{"formula": "gas-phase dissociative electron attachment e⁻ + InMe(OH) → InMe⁻ + OH", "xc": "PBE0-D3(BJ)//ωB97X-D3(BJ)", "remark": "not checked against measurements", "reaction threshold energy from thermochemistry at 0 K [eV]": 2.20}
{"formula": "the gas-phase dissociation SnH3Cl → SnH3 + Cl", "xc": "B2GP-PLYP-D3(BJ)//ωB97X-D3(BJ)", "remark": "not checked against measurements", "energy required to break the bond at T = 0 K [eV]": 3.92}
{"formula": "gaseous PtBr(CO)", "case": "name: bromo(carbonyl)platinum", "xc": "binary-encounter-Bethe (BEB) theory on Hartree-Fock orbitals with an ωB97M-V threshold", "remark": "not checked against measurements; Hartree-Fock's electronic state may differ from DFT's", "total electron-impact ionization cross section at 70 eV [Å²]": 12.2, "total electron-impact ionization cross section at 100 eV [Å²]": 11.8, "total electron-impact ionization cross section at 200 eV [Å²]": 9.52, "total electron-impact ionization cross section at 500 eV [Å²]": 5.69, "total electron-impact ionization cross section at 1000 eV [Å²]": 3.48}
{"formula": "nitrogen substituting for oxygen in amorphous indium gallium zinc oxide (In:Ga:Zn = 1:2:1)", "case": "charge -1, as a nitride ion, with N bonded to Zn at 1.88 Å, Zn at 1.89 Å, Ga at 1.93 Å, Zn at 1.94 Å", "xc": "r²SCAN", "remark": "a learned potential made the glass", "highest harmonic vibrational frequency of the defect atoms (host fixed) [cm^-1]": 681, "AIM charge q(N) of that atom [e]": -1.55}
{"formula": "gas-phase dissociative electron attachment e⁻ + InMe2(NEtMe) → InMe(NEtMe) + CH3⁻", "xc": "ωB97M-V//ωB97X-D3(BJ)", "remark": "not checked against measurements", "reaction threshold energy from thermochemistry at 0 K [eV]": 2.70}
{"formula": "unsupported ultrathin film of alpha-phase Al₂O₃ (corundum, R3̄c) consisting of 8 cation layers parallel to (0001)", "case": "top and bottom surfaces each with 2 H₂O added per 20 Å², Miller indices of the 4.8 × 4.8 × 13.0 Å cell", "xc": "LDA on r2SCAN+rVV10 geometries", "remark": "the same calculation in r2SCAN+rVV10 missed its lab check", "surface energy σ (mean of both faces, relative to the crystal and free H2O at 0 K) [J m-2]": -0.76, "mean H₂O uptake energy per molecule, relative to the adsorbate-free film (negative if downhill) [eV]": -1.697}
{"formula": "Ta₅N₆", "sg": "P6₃/mcm, no. 193", "case": "after r2SCAN structural relaxation", "xc": "r2SCAN + SOC", "⟨v_F⟩ [×10⁵ m/s]": 3.24}
{"formula": "B-doped silica glass with B/Si = 4/15 (simulated as Si₃₀B₈O₇₂)", "case": "reaction B-O + H2O → B-OH + H-O of one molecule with one B-O bond, mean value for 3 representative bonds", "xc": "rev-vdW-DF2 on r2SCAN+rVV10 geometries", "remark": "barely checked against measurements; the glass is a bond-switching model; probably about 0.2 eV too low, to judge by coupled cluster on molecules", "saddle-point energy (isolated molecule + pristine glass taken as zero) [eV]": 0.72, "energy barrier relative to the most stable pre-reaction complex at the bond [eV]": 1.18}
{"formula": "SiBrI₂ adsorbed on the Si-terminated TiSi(210) surface (b < c < a)", "xc": "rev-vdW-DF2", "remark": "this method missed its lab check; some starts fell apart, so it may be short-lived", "energy of formation from HBr(g), SiH₄(g), HI(g) and H₂(g) [eV]": -4.38}
{"formula": "Si2H6 adsorbed on Si-terminated NiSi2(111)", "xc": "rev-vdW-DF2", "internal Si-H bond length of the adsorbate [Å]": 1.50, "intra-adsorbate Si–Si bond length [Å]": 2.35}
{"formula": "4H-SiC", "sg": "P63mc", "case": "C on Si's site next to Mg on Si's site, 4H polytype, charge 0, C1 but nearly Cs symmetry, local vibrational mode: the 4th highest of 4, mostly of atoms other than the defect's C, in a phonon gap", "xc": "r²SCAN", "remark": "its lab check passed, but had no case like this; the ground state's spin is unsure", "harmonic wavenumber [cm^-1]": 655, "harmonic wavenumber ν̃ with the defect's carbon-12 atom replaced by carbon-13 [cm^-1]": 654}
{"formula": "gaseous NbH", "case": "name: niobium monohydride", "xc": "ωB97X-D3(BJ)", "Nb-H internuclear distance [Å]": 1.781}